Relaxed structures from a DFT study of an adlayer of EtCp on Ir(100)

They can include metastable forms and reference structures, such as a clean host or a free molecule. Learned potentials proposed many of the starting structures, and made any amorphous part.

A slab (C42H54Ir125), relaxed in rev-vdW-DF2 with the first 75 atoms held:
221
Lattice="13.643 0 0 0 13.643 0 0 0 27.5" pbc="T T F"
Ir 0 0 6
Ir 2.729 0 6
Ir 5.457 0 6
Ir 8.186 0 6
Ir 10.914 0 6
Ir 0 2.729 6
Ir 2.729 2.729 6
Ir 5.457 2.729 6
Ir 8.186 2.729 6
Ir 10.914 2.729 6
Ir 0 5.457 6
Ir 2.729 5.457 6
Ir 5.457 5.457 6
Ir 8.186 5.457 6
Ir 10.914 5.457 6
Ir 0 8.186 6
Ir 2.729 8.186 6
Ir 5.457 8.186 6
Ir 8.186 8.186 6
Ir 10.914 8.186 6
Ir 0 10.914 6
Ir 2.729 10.914 6
Ir 5.457 10.914 6
Ir 8.186 10.914 6
Ir 10.914 10.914 6
Ir 1.364 1.364 7.929
Ir 4.093 1.364 7.929
Ir 6.822 1.364 7.929
Ir 9.55 1.364 7.929
Ir 12.279 1.364 7.929
Ir 1.364 4.093 7.929
Ir 4.093 4.093 7.929
Ir 6.822 4.093 7.929
Ir 9.55 4.093 7.929
Ir 12.279 4.093 7.929
Ir 1.364 6.822 7.929
Ir 4.093 6.822 7.929
Ir 6.822 6.822 7.929
Ir 9.55 6.822 7.929
Ir 12.279 6.822 7.929
Ir 1.364 9.55 7.929
Ir 4.093 9.55 7.929
Ir 6.822 9.55 7.929
Ir 9.55 9.55 7.929
Ir 12.279 9.55 7.929
Ir 1.364 12.279 7.929
Ir 4.093 12.279 7.929
Ir 6.822 12.279 7.929
Ir 9.55 12.279 7.929
Ir 12.279 12.279 7.929
Ir 0 0 9.859
Ir 2.729 0 9.859
Ir 5.457 0 9.859
Ir 8.186 0 9.859
Ir 10.914 0 9.859
Ir 0 2.729 9.859
Ir 2.729 2.729 9.859
Ir 5.457 2.729 9.859
Ir 8.186 2.729 9.859
Ir 10.914 2.729 9.859
Ir 0 5.457 9.859
Ir 2.729 5.457 9.859
Ir 5.457 5.457 9.859
Ir 8.186 5.457 9.859
Ir 10.914 5.457 9.859
Ir 0 8.186 9.859
Ir 2.729 8.186 9.859
Ir 5.457 8.186 9.859
Ir 8.186 8.186 9.859
Ir 10.914 8.186 9.859
Ir 0 10.914 9.859
Ir 2.729 10.914 9.859
Ir 5.457 10.914 9.859
Ir 8.186 10.914 9.859
Ir 10.914 10.914 9.859
Ir 4.1 1.345 11.797
Ir 1.331 1.353 11.805
Ir 6.773 1.372 11.841
Ir 9.557 1.377 11.81
Ir 12.274 1.376 11.813
Ir 1.36 4.071 11.804
Ir 4.121 4.063 11.805
Ir 6.818 4.09 11.798
Ir 9.548 4.1 11.8
Ir 12.287 4.107 11.776
Ir 1.349 6.811 11.82
Ir 4.111 6.824 11.808
Ir 6.821 6.817 11.818
Ir 9.551 6.826 11.809
Ir 12.306 6.834 11.809
Ir 1.362 9.538 11.79
Ir 4.107 9.53 11.81
Ir 6.828 9.55 11.774
Ir 9.569 9.57 11.789
Ir 12.309 9.565 11.822
Ir 1.334 12.254 11.807
Ir 4.102 12.251 11.828
Ir 6.786 12.296 11.821
Ir 9.544 12.298 11.798
Ir 12.268 12.281 11.781
Ir 8.148 0.03 13.601
Ir 2.709 2.735 13.612
Ir 8.165 2.742 13.649
Ir 2.761 5.419 13.584
Ir 10.96 5.488 13.634
Ir 8.233 8.232 13.644
Ir 10.934 8.208 13.608
Ir 2.718 10.86 13.639
Ir 8.22 10.935 13.613
Ir 10.933 10.944 13.644
Ir 2.669 13.589 13.603
Ir 13.622 2.725 13.669
Ir 10.932 2.802 13.655
Ir 5.451 5.418 13.674
Ir 0.056 5.478 13.711
Ir 8.242 5.489 13.7
Ir 2.788 8.114 13.691
Ir 5.528 8.18 13.676
Ir 13.64 8.238 13.703
Ir 5.45 10.882 13.699
Ir 13.588 13.618 13.65
Ir 10.806 0.077 13.758
Ir 5.452 13.605 13.838
Ir 5.395 2.702 13.999
Ir 0.003 10.974 14.085
C 2.854 1.365 15.471
C 7.834 3.368 15.649
C 11.537 3.501 15.606
C 11.56 5.013 15.615
C 2.512 10.138 15.626
C 8.053 10.34 15.618
C 11.153 11.63 15.638
C 2.894 13.537 15.633
C 4.24 1.897 15.682
C 12.98 3.058 15.698
C 6.34 3.48 15.731
C 8.335 4.756 15.721
C 5.944 4.933 15.702
C 12.982 5.407 15.749
C 7.221 5.655 15.685
C 1.655 7.922 15.714
C 2.87 8.696 15.723
C 6.336 8.659 15.652
C 0.46 8.787 15.745
C 7.856 8.854 15.66
C 5.717 10.005 15.708
C 6.758 10.988 15.668
C 12.641 11.827 15.74
C 12.944 13.302 15.654
C 11.626 0.306 15.76
C 1.026 10.187 15.758
C 10.564 12.988 15.798
C 4.306 13.173 15.768
C 5.121 0.7 15.927
H 2.003 1.858 15.945
C 0.156 4.245 15.896
H 7.277 6.667 16.041
H 1.643 6.875 15.996
H 6.639 12.014 15.986
H 2.252 3.795 16.084
H 8.445 12.85 16.14
H 11.476 1.283 16.203
H 9.27 5.002 16.212
H 3.763 8.332 16.233
H 8.873 10.756 16.202
H 4.588 12.218 16.207
H 2.121 12.999 16.191
H 0.099 0.023 16.322
H 13.234 2.167 16.275
H 8.319 2.639 16.313
H 10.826 3.049 16.316
H 10.888 5.534 16.311
H 13.262 6.32 16.261
H 5.913 7.913 16.333
H 4.8 10.168 16.267
H 3.039 10.833 16.295
H 10.76 10.832 16.287
H 4.224 2.676 16.45
H 12.267 7.786 16.419
H 4.545 6.394 16.457
H 9.172 0.749 16.552
H 5.958 2.975 16.617
H 4.003 4.737 16.578
H 8.947 7.169 16.6
H 9.777 8.698 16.554
C 9.333 13.304 16.601
C 1.444 4.257 16.67
C 4.887 5.377 16.703
C 8.784 8.246 16.723
C 12.962 8.574 16.743
H 12.352 9.487 16.734
H 0.781 10.739 16.672
H 12.986 11.412 16.693
H 7.011 1.331 16.831
H 1.76 5.299 16.825
C 6.16 0.673 17.03
H 6.579 13.304 17.103
H 1.086 2.506 17.951
C 1.306 3.581 18.041
C 9.475 12.871 18.067
C 5.375 5.327 18.158
H 0.359 7.346 18.235
C 13.46 8.303 18.168
C 8.31 8.543 18.152
H 9.622 11.784 18.16
H 6.227 6.006 18.32
H 8.178 9.624 18.316
C 5.532 0.997 18.395
H 5.123 2.018 18.435
H 5.707 4.316 18.442
H 7.345 8.057 18.366
H 0.506 9.094 18.506
H 10.34 13.366 18.538
H 4.708 0.302 18.622
H 2.244 3.683 18.609
H 0.498 4.04 18.632
H 8.576 13.139 18.643
H 4.572 5.624 18.851
H 9.04 8.176 18.891
H 12.618 8.263 18.876
H 6.282 0.908 19.195

A slab (C42H54Ir125), relaxed in rev-vdW-DF2 with the first 75 atoms held:
221
Lattice="13.643 0 0 0 13.643 0 0 0 27.5" pbc="T T F"
Ir 0 0 6
Ir 2.729 0 6
Ir 5.457 0 6
Ir 8.186 0 6
Ir 10.914 0 6
Ir 0 2.729 6
Ir 2.729 2.729 6
Ir 5.457 2.729 6
Ir 8.186 2.729 6
Ir 10.914 2.729 6
Ir 0 5.457 6
Ir 2.729 5.457 6
Ir 5.457 5.457 6
Ir 8.186 5.457 6
Ir 10.914 5.457 6
Ir 0 8.186 6
Ir 2.729 8.186 6
Ir 5.457 8.186 6
Ir 8.186 8.186 6
Ir 10.914 8.186 6
Ir 0 10.914 6
Ir 2.729 10.914 6
Ir 5.457 10.914 6
Ir 8.186 10.914 6
Ir 10.914 10.914 6
Ir 1.364 1.364 7.929
Ir 4.093 1.364 7.929
Ir 6.822 1.364 7.929
Ir 9.55 1.364 7.929
Ir 12.279 1.364 7.929
Ir 1.364 4.093 7.929
Ir 4.093 4.093 7.929
Ir 6.822 4.093 7.929
Ir 9.55 4.093 7.929
Ir 12.279 4.093 7.929
Ir 1.364 6.822 7.929
Ir 4.093 6.822 7.929
Ir 6.822 6.822 7.929
Ir 9.55 6.822 7.929
Ir 12.279 6.822 7.929
Ir 1.364 9.55 7.929
Ir 4.093 9.55 7.929
Ir 6.822 9.55 7.929
Ir 9.55 9.55 7.929
Ir 12.279 9.55 7.929
Ir 1.364 12.279 7.929
Ir 4.093 12.279 7.929
Ir 6.822 12.279 7.929
Ir 9.55 12.279 7.929
Ir 12.279 12.279 7.929
Ir 0 0 9.859
Ir 2.729 0 9.859
Ir 5.457 0 9.859
Ir 8.186 0 9.859
Ir 10.914 0 9.859
Ir 0 2.729 9.859
Ir 2.729 2.729 9.859
Ir 5.457 2.729 9.859
Ir 8.186 2.729 9.859
Ir 10.914 2.729 9.859
Ir 0 5.457 9.859
Ir 2.729 5.457 9.859
Ir 5.457 5.457 9.859
Ir 8.186 5.457 9.859
Ir 10.914 5.457 9.859
Ir 0 8.186 9.859
Ir 2.729 8.186 9.859
Ir 5.457 8.186 9.859
Ir 8.186 8.186 9.859
Ir 10.914 8.186 9.859
Ir 0 10.914 9.859
Ir 2.729 10.914 9.859
Ir 5.457 10.914 9.859
Ir 8.186 10.914 9.859
Ir 10.914 10.914 9.859
Ir 1.34 1.348 11.822
Ir 4.087 1.34 11.805
Ir 6.785 1.378 11.824
Ir 9.56 1.375 11.806
Ir 12.28 1.377 11.82
Ir 1.365 4.067 11.805
Ir 4.115 4.069 11.791
Ir 6.821 4.088 11.797
Ir 9.553 4.099 11.792
Ir 12.29 4.102 11.772
Ir 1.35 6.818 11.81
Ir 4.109 6.827 11.803
Ir 6.827 6.825 11.821
Ir 9.548 6.838 11.808
Ir 12.303 6.835 11.803
Ir 1.359 9.54 11.792
Ir 4.098 9.532 11.807
Ir 6.833 9.547 11.783
Ir 9.559 9.567 11.803
Ir 12.303 9.567 11.822
Ir 1.342 12.267 11.821
Ir 4.084 12.26 11.823
Ir 6.789 12.293 11.812
Ir 9.539 12.286 11.797
Ir 12.267 12.284 11.787
Ir 8.15 0.027 13.588
Ir 8.187 2.742 13.649
Ir 2.718 2.759 13.616
Ir 2.758 5.418 13.58
Ir 10.96 5.484 13.626
Ir 10.935 8.205 13.614
Ir 2.714 10.859 13.638
Ir 8.213 10.937 13.646
Ir 10.931 10.942 13.65
Ir 13.636 2.724 13.695
Ir 10.936 2.8 13.65
Ir 5.446 5.428 13.661
Ir 0.039 5.479 13.675
Ir 8.258 5.486 13.677
Ir 2.787 8.101 13.694
Ir 5.524 8.195 13.666
Ir 8.232 8.221 13.7
Ir 13.634 8.233 13.695
Ir 5.436 10.881 13.674
Ir 2.659 13.548 13.719
Ir 13.587 13.622 13.659
Ir 10.799 0.072 13.752
Ir 5.445 13.574 13.762
Ir 5.46 2.746 13.903
Ir -0.001 10.975 14.086
C 2.903 1.326 15.423
C 4.228 2.017 15.56
C 7.863 3.41 15.65
C 11.515 3.482 15.608
C 11.567 4.993 15.6
C 7.159 5.671 15.628
C 6.203 8.759 15.639
C 2.511 10.095 15.607
C 11.151 11.628 15.645
C 12.895 13.337 15.648
C 5.228 0.919 15.727
C 12.945 3.015 15.731
C 6.366 3.476 15.705
C 8.316 4.821 15.706
C 5.917 4.907 15.688
C 13.004 5.364 15.7
C 1.704 7.87 15.714
C 0.493 8.716 15.727
C 2.898 8.669 15.728
C 7.725 8.834 15.735
C 1.025 10.127 15.733
C 5.691 10.157 15.69
C 8.059 10.294 15.651
C 6.827 11.045 15.685
C 12.639 11.852 15.741
C 11.565 0.312 15.757
C 10.527 12.973 15.802
C 4.545 13.306 15.77
C 3.085 13.537 15.778
H 2.014 1.776 15.863
C 0.143 4.176 15.896
H 7.166 6.709 15.884
H 1.702 6.829 16.02
H 6.776 12.082 15.997
H 6.196 1.064 16.204
H 11.396 1.282 16.208
H 9.223 5.126 16.22
H 13.302 6.265 16.225
H 10.184 7.601 16.229
H 3.803 8.339 16.235
H 8.919 10.653 16.214
H 8.403 12.835 16.154
H 0.026 0.098 16.311
H 13.192 2.121 16.306
H 8.345 2.694 16.331
H 4.185 2.8 16.322
H 10.781 3.053 16.308
H 10.915 5.52 16.309
H 5.738 8.053 16.342
H 4.804 10.395 16.273
H 3.043 10.797 16.25
H 10.777 10.823 16.292
H 4.939 12.445 16.306
H 3.95 4.745 16.515
H 1.971 5.101 16.504
H 4.562 6.382 16.467
H 12.372 7.688 16.53
H 9.132 0.729 16.571
H 5.982 2.914 16.56
H 2.028 3.357 16.571
C 9.294 13.283 16.611
C 4.856 5.343 16.683
H 12.394 9.411 16.711
H 0.76 10.649 16.658
H 13.006 11.445 16.691
H 1.387 12.511 16.692
C 1.373 4.214 16.751
C 13.039 8.523 16.768
C 2.331 12.979 16.983
C 9.808 8.139 17.117
C 8.298 8.263 17.05
H 10.299 9.122 17.124
H 7.851 7.297 17.317
H 2.948 12.181 17.426
H 1.347 1.132 17.792
H 7.948 8.958 17.843
H 10.126 7.606 18.028
C 2.087 0.373 18.087
C 5.309 5.223 18.145
C 9.436 12.835 18.072
C 0.973 4.244 18.237
C 13.591 8.374 18.191
H 9.561 11.744 18.155
H 6.192 5.851 18.344
H 0.555 7.461 18.295
H 3.017 0.902 18.353
H 5.573 4.186 18.405
H 0.413 3.338 18.517
H 0.338 5.113 18.464
H 0.59 9.227 18.464
H 10.312 13.308 18.545
H 8.543 13.113 18.652
H 4.507 5.546 18.828
H 1.87 4.298 18.872
H 12.772 8.321 18.924
H 1.706 13.522 18.994

A slab (C42H54Ir125), relaxed in rev-vdW-DF2 with the first 75 atoms held:
221
Lattice="13.643 0 0 0 13.643 0 0 0 27.5" pbc="T T F"
Ir 0 0 6
Ir 2.729 0 6
Ir 5.457 0 6
Ir 8.186 0 6
Ir 10.914 0 6
Ir 0 2.729 6
Ir 2.729 2.729 6
Ir 5.457 2.729 6
Ir 8.186 2.729 6
Ir 10.914 2.729 6
Ir 0 5.457 6
Ir 2.729 5.457 6
Ir 5.457 5.457 6
Ir 8.186 5.457 6
Ir 10.914 5.457 6
Ir 0 8.186 6
Ir 2.729 8.186 6
Ir 5.457 8.186 6
Ir 8.186 8.186 6
Ir 10.914 8.186 6
Ir 0 10.914 6
Ir 2.729 10.914 6
Ir 5.457 10.914 6
Ir 8.186 10.914 6
Ir 10.914 10.914 6
Ir 1.364 1.364 7.929
Ir 4.093 1.364 7.929
Ir 6.822 1.364 7.929
Ir 9.55 1.364 7.929
Ir 12.279 1.364 7.929
Ir 1.364 4.093 7.929
Ir 4.093 4.093 7.929
Ir 6.822 4.093 7.929
Ir 9.55 4.093 7.929
Ir 12.279 4.093 7.929
Ir 1.364 6.822 7.929
Ir 4.093 6.822 7.929
Ir 6.822 6.822 7.929
Ir 9.55 6.822 7.929
Ir 12.279 6.822 7.929
Ir 1.364 9.55 7.929
Ir 4.093 9.55 7.929
Ir 6.822 9.55 7.929
Ir 9.55 9.55 7.929
Ir 12.279 9.55 7.929
Ir 1.364 12.279 7.929
Ir 4.093 12.279 7.929
Ir 6.822 12.279 7.929
Ir 9.55 12.279 7.929
Ir 12.279 12.279 7.929
Ir 0 0 9.859
Ir 2.729 0 9.859
Ir 5.457 0 9.859
Ir 8.186 0 9.859
Ir 10.914 0 9.859
Ir 0 2.729 9.859
Ir 2.729 2.729 9.859
Ir 5.457 2.729 9.859
Ir 8.186 2.729 9.859
Ir 10.914 2.729 9.859
Ir 0 5.457 9.859
Ir 2.729 5.457 9.859
Ir 5.457 5.457 9.859
Ir 8.186 5.457 9.859
Ir 10.914 5.457 9.859
Ir 0 8.186 9.859
Ir 2.729 8.186 9.859
Ir 5.457 8.186 9.859
Ir 8.186 8.186 9.859
Ir 10.914 8.186 9.859
Ir 0 10.914 9.859
Ir 2.729 10.914 9.859
Ir 5.457 10.914 9.859
Ir 8.186 10.914 9.859
Ir 10.914 10.914 9.859
Ir 1.343 1.391 11.806
Ir 4.101 1.405 11.796
Ir 6.814 1.361 11.796
Ir 9.577 1.355 11.816
Ir 12.284 1.352 11.792
Ir 12.308 4.042 11.841
Ir 1.349 4.078 11.774
Ir 4.112 4.102 11.786
Ir 6.847 4.112 11.781
Ir 9.575 4.063 11.822
Ir 1.351 6.832 11.796
Ir 6.839 6.849 11.823
Ir 9.532 6.783 11.826
Ir 12.283 6.79 11.8
Ir 4.088 6.865 11.804
Ir 9.531 9.528 11.778
Ir 12.271 9.53 11.806
Ir 1.377 9.557 11.809
Ir 4.073 9.582 11.833
Ir 6.805 9.57 11.819
Ir 12.296 12.248 11.838
Ir 1.359 12.263 11.816
Ir 4.083 12.294 11.8
Ir 6.801 12.279 11.81
Ir 9.561 12.273 11.8
Ir 0.012 0.035 13.63
Ir 8.181 -0.001 13.593
Ir 2.716 0.055 13.576
Ir 8.188 2.715 13.639
Ir 2.736 2.769 13.638
Ir 5.51 2.793 13.647
Ir 10.949 5.428 13.62
Ir 2.75 5.461 13.552
Ir 5.472 5.479 13.633
Ir 13.626 8.148 13.615
Ir 5.43 8.209 13.628
Ir 10.899 8.153 13.637
Ir 10.858 10.842 13.648
Ir 8.186 10.922 13.649
Ir 5.516 0.074 13.737
Ir 10.96 2.664 13.709
Ir 0.03 5.432 13.664
Ir 2.709 8.162 13.737
Ir 8.117 8.189 13.749
Ir 13.6 10.884 13.722
Ir 5.425 10.967 13.698
Ir 10.845 13.577 13.738
Ir 8.261 5.447 13.777
Ir 2.752 11 13.851
Ir 0.032 2.774 14.269
C 2.549 4.954 15.54
C 7.654 3.204 15.635
C 6.158 3.404 15.595
C 5.909 4.887 15.629
C 1.093 5.278 15.588
C 10.496 8.757 15.635
C 2.252 9.808 15.616
C 10.219 10.236 15.605
C 8.72 10.399 15.647
C 4.873 11.775 15.644
C 3.403 12.084 15.622
C 3.203 13.559 15.584
C 13.207 0.29 15.655
C 4.545 0.481 15.697
C 11.274 1.77 15.669
C 2.671 3.472 15.654
C 9.193 8.095 15.724
C 0.355 8.37 15.662
C 1.865 8.384 15.736
C 13.533 9.771 15.7
C 1.021 10.646 15.693
C 11.978 13.147 15.66
C 10.819 0.355 15.82
C 12.76 1.707 15.823
C 8.273 4.544 15.834
C 7.225 5.521 15.77
C 8.119 9.045 15.796
C 5.535 13.093 15.812
C 1.337 2.978 16.019
C 0.374 4.077 16.04
H 11.981 12.107 15.964
H 4.707 1.477 16.086
H 3.239 5.559 16.129
H 0.819 6.2 16.085
H 9.122 7.092 16.115
H 2.417 0.334 16.225
H 3.522 3.076 16.217
H 10.339 4.17 16.192
H 7.31 6.508 16.205
H 12.584 10.037 16.157
H 0.998 11.613 16.193
H 7.603 12.814 16.159
H 8.025 2.392 16.272
H 5.106 5.252 16.282
H 13.423 7.652 16.261
H 6.254 8.046 16.337
H 11.296 8.375 16.281
H 3.103 10.004 16.264
H 8.325 11.159 16.329
H 0.397 13.593 16.287
H 10.759 2.457 16.351
H 5.609 2.842 16.363
H 10.756 10.839 16.353
H 5.142 10.992 16.364
H 2.873 11.679 16.486
H 6.291 9.772 16.573
C 6.752 13.301 16.648
H 6.974 0.734 16.66
H 1.282 2.09 16.65
C 9.507 4.688 16.687
H 12.446 5.324 16.737
H 9.835 5.734 16.749
C 6.903 8.87 16.679
H 8.985 0.727 16.85
H 13.062 2.091 16.801
H 9.469 12.665 16.835
C 9.844 0.049 16.921
H 3.63 7.917 16.88
C 2.537 7.803 16.99
C 12.958 4.406 17.077
H 2.341 6.736 17.116
H 12.174 3.649 17.178
H 9.041 3.09 18.125
C 9.286 4.163 18.114
H 6.413 11.712 18.125
C 6.575 12.8 18.087
C 7.296 8.679 18.15
C 10.525 0.222 18.29
H 7.847 7.738 18.301
C 2.057 8.497 18.277
H 2.284 9.574 18.283
H 10.928 1.239 18.413
H 0.74 5.411 18.409
H 0.969 8.386 18.405
H 11.359 13.156 18.408
C 13.602 4.636 18.452
H 7.942 9.502 18.496
H 8.458 4.698 18.606
H 5.71 13.285 18.568
H 10.192 4.307 18.723
H 7.466 13.027 18.692
H 0.426 3.713 18.829
H 6.402 8.655 18.793
H 9.81 0.044 19.108
H 12.848 4.96 19.186
H 2.543 8.046 19.155

A slab (C49H63Ir125), relaxed in rev-vdW-DF2 with the first 75 atoms held:
237
Lattice="13.643 0 0 0 13.643 0 0 0 27.5" pbc="T T F"
Ir 0 0 6
Ir 2.729 0 6
Ir 5.457 0 6
Ir 8.186 0 6
Ir 10.914 0 6
Ir 0 2.729 6
Ir 2.729 2.729 6
Ir 5.457 2.729 6
Ir 8.186 2.729 6
Ir 10.914 2.729 6
Ir 0 5.457 6
Ir 2.729 5.457 6
Ir 5.457 5.457 6
Ir 8.186 5.457 6
Ir 10.914 5.457 6
Ir 0 8.186 6
Ir 2.729 8.186 6
Ir 5.457 8.186 6
Ir 8.186 8.186 6
Ir 10.914 8.186 6
Ir 0 10.914 6
Ir 2.729 10.914 6
Ir 5.457 10.914 6
Ir 8.186 10.914 6
Ir 10.914 10.914 6
Ir 1.364 1.364 7.929
Ir 4.093 1.364 7.929
Ir 6.822 1.364 7.929
Ir 9.55 1.364 7.929
Ir 12.279 1.364 7.929
Ir 1.364 4.093 7.929
Ir 4.093 4.093 7.929
Ir 6.822 4.093 7.929
Ir 9.55 4.093 7.929
Ir 12.279 4.093 7.929
Ir 1.364 6.822 7.929
Ir 4.093 6.822 7.929
Ir 6.822 6.822 7.929
Ir 9.55 6.822 7.929
Ir 12.279 6.822 7.929
Ir 1.364 9.55 7.929
Ir 4.093 9.55 7.929
Ir 6.822 9.55 7.929
Ir 9.55 9.55 7.929
Ir 12.279 9.55 7.929
Ir 1.364 12.279 7.929
Ir 4.093 12.279 7.929
Ir 6.822 12.279 7.929
Ir 9.55 12.279 7.929
Ir 12.279 12.279 7.929
Ir 0 0 9.859
Ir 2.729 0 9.859
Ir 5.457 0 9.859
Ir 8.186 0 9.859
Ir 10.914 0 9.859
Ir 0 2.729 9.859
Ir 2.729 2.729 9.859
Ir 5.457 2.729 9.859
Ir 8.186 2.729 9.859
Ir 10.914 2.729 9.859
Ir 0 5.457 9.859
Ir 2.729 5.457 9.859
Ir 5.457 5.457 9.859
Ir 8.186 5.457 9.859
Ir 10.914 5.457 9.859
Ir 0 8.186 9.859
Ir 2.729 8.186 9.859
Ir 5.457 8.186 9.859
Ir 8.186 8.186 9.859
Ir 10.914 8.186 9.859
Ir 0 10.914 9.859
Ir 2.729 10.914 9.859
Ir 5.457 10.914 9.859
Ir 8.186 10.914 9.859
Ir 10.914 10.914 9.859
Ir 1.369 1.348 11.795
Ir 4.087 1.36 11.805
Ir 6.834 1.37 11.814
Ir 9.551 1.379 11.796
Ir 12.287 1.371 11.8
Ir 1.351 4.084 11.776
Ir 4.073 4.092 11.797
Ir 6.831 4.108 11.818
Ir 9.533 4.123 11.83
Ir 12.241 4.119 11.811
Ir 1.372 6.795 11.806
Ir 4.074 6.821 11.843
Ir 6.804 6.83 11.822
Ir 9.532 6.815 11.803
Ir 12.251 6.809 11.788
Ir 4.103 9.539 11.828
Ir 6.831 9.548 11.823
Ir 1.384 9.554 11.807
Ir 9.548 9.575 11.796
Ir 12.284 9.565 11.795
Ir 1.378 12.249 11.829
Ir 4.085 12.265 11.811
Ir 6.836 12.293 11.795
Ir 9.57 12.29 11.773
Ir 12.313 12.257 11.82
Ir 8.241 0.017 13.643
Ir 2.686 2.717 13.623
Ir 10.884 2.749 13.61
Ir 0.011 5.431 13.621
Ir 5.413 5.432 13.631
Ir 13.61 8.15 13.584
Ir 8.166 8.231 13.641
Ir 10.956 8.216 13.622
Ir 5.494 10.94 13.622
Ir 0.024 13.621 13.61
Ir 5.512 0.021 13.693
Ir 10.955 0.064 13.657
Ir 5.398 2.711 13.683
Ir 13.576 2.663 13.695
Ir 8.215 2.754 13.717
Ir 2.742 8.126 13.677
Ir 5.453 8.217 13.734
Ir 10.924 10.914 13.665
Ir 8.205 10.981 13.662
Ir 2.712 13.62 13.695
Ir 2.695 5.376 13.753
Ir 8.081 5.444 13.82
Ir 10.996 5.47 13.826
Ir 2.822 10.943 13.808
Ir 13.603 10.876 13.804
C 8.675 6.961 15.476
C 1.529 8.102 15.545
C 9.471 8.184 15.462
C 2.326 9.307 15.536
C 2.062 3.075 15.6
C 5.72 4.771 15.626
C 0.514 4.921 15.603
C 9.663 5.833 15.556
H 6.226 7.156 15.64
C 0.111 8.454 15.625
C 1.363 10.453 15.566
C 5.198 11.615 15.611
C 3.712 11.658 15.648
C 8.773 11.741 15.625
C 11.082 12.293 15.621
C 8.921 13.248 15.627
C 4.479 0.219 15.717
C 6.414 2.509 15.67
C 0.678 2.557 15.717
C 7.657 3.281 15.734
C 5.268 3.372 15.703
C 13.411 3.653 15.705
C 1.983 4.588 15.727
C 7.21 4.713 15.659
C 10.882 7.845 15.658
C 10.154 11.19 15.654
C 5.641 13.015 15.723
C 3.24 13.083 15.723
C 10.392 13.567 15.696
C 0.013 9.934 15.801
C 10.986 6.375 15.854
C 5.683 8.076 15.912
H 9.086 9.076 15.942
H 12.122 12.223 15.91
H 12.377 3.587 16.032
H 1.871 7.173 15.983
H 4.463 1.236 16.088
H 6.424 1.497 16.05
H 9.417 4.946 16.122
H 3.239 9.314 16.125
H 0.444 1.59 16.157
H 4.343 3.114 16.206
H 0.186 5.761 16.216
H 7.862 6.992 16.199
H 13.133 7.789 16.218
H 10.383 10.306 16.243
H 5.677 10.864 16.249
H 1.577 11.32 16.174
H 6.572 13.274 16.222
H 8.279 0.15 16.329
H 10.737 1.956 16.337
H 2.781 2.586 16.267
H 5.248 5.494 16.298
H 11.466 8.525 16.275
H 8.039 11.336 16.335
H 12.129 0.895 16.406
H 7.418 9.437 16.448
H 7.602 5.319 16.476
H 3.798 7.013 16.466
H 3.347 11.029 16.46
H 1.209 13.135 16.509
C 11.047 0.937 16.611
H 2.183 0.909 16.85
C 4.563 7.704 16.787
C 6.5 8.957 16.765
C 2.225 13.459 16.801
H 8.687 1.834 16.921
C 8.506 2.913 16.944
H 9.501 3.381 16.909
C 2.531 5.032 17.096
C 13.069 10.425 17.124
H 11.563 4.806 17.243
H 3.616 4.875 17.165
C 11.547 5.905 17.193
H 11.982 10.29 17.197
H 13.259 11.505 17.23
H 2.362 6.106 17.259
H 12.579 6.244 17.362
C 4.708 8.291 18.012
C 5.936 9.076 18.007
C 10.805 0.644 18.098
C 2.578 12.946 18.203
H 9.734 0.616 18.348
H 2.043 3.225 18.267
C 7.823 3.264 18.276
C 1.856 4.309 18.277
H 0.765 4.459 18.276
H 9.646 6.09 18.278
H 13.476 8.635 18.335
C 0.087 9.706 18.313
H 1.185 9.786 18.273
H 2.57 11.848 18.268
H 6.845 2.764 18.364
H 7.653 4.346 18.385
C 10.687 6.44 18.352
H 10.667 7.541 18.366
H 11.234 13.311 18.375
H 3.581 13.287 18.506
H 5.625 11.806 18.592
H 11.278 1.412 18.73
H 4.046 8.165 18.872
H 7.508 10.17 18.944
H 1.855 13.328 18.941
H 8.446 2.938 19.123
H 2.249 4.705 19.226
C 6.467 9.874 19.159
H 11.092 6.099 19.316
H 13.391 10.149 19.262
C 5.63 11.125 19.457
H 4.584 10.858 19.673
H 6.503 9.242 20.064
H 6.025 11.675 20.325
